DFT results

At the r2SCAN level, trigonal K3LiMgTi4Te9 (P3m1) shows a formation energy from the elements of -1.0 eV per atom.

According to r2SCAN, orthorhombic Zr4TaB2 (Pmmn) has a formation energy from the elements of -0.4 eV per atom.

According to r2SCAN, tetragonal Th3Mo2Os5 (P4/mmm) has a formation energy from the elements of 0.1 eV per atom.

At the r2SCAN+rVV10 level, cubic MoGe3P5 (P23) shows a formation energy from the elements of -0.1 eV per atom.

According to r2SCAN+rVV10, monoclinic Ni11IrTa6Te12 (Cm) has a formation energy from the elements of -0.4 eV per atom.

At the r2SCAN+U+rVV10 level, MnWO4(SeO3) (P-3) shows a formation energy from the elements of -1.6 eV per atom.

According to r2SCAN, orthorhombic Os2Si (Pnma) has a formation energy from the elements of -0.2 eV per atom.

According to r2SCAN, tetragonal SrNi4B4 (P42/n) has a formation energy from the elements of -0.3 eV per atom.

At the r2SCAN level, orthorhombic Ru3Si (Pnma) shows a formation energy from the elements of -0.2 eV per atom.

At the r2SCAN+rVV10 level, Hf3O5(O2) (P21/m) shows a formation energy from the elements of -3.4 eV per atom.

At the r2SCAN+rVV10 level, hexagonal Co3TiS5 (P-6m2) shows a formation energy from the elements of -0.7 eV per atom.

According to r2SCAN, orthorhombic Sc4Si3 (Cmcm) has a formation energy from the elements of -0.8 eV per atom.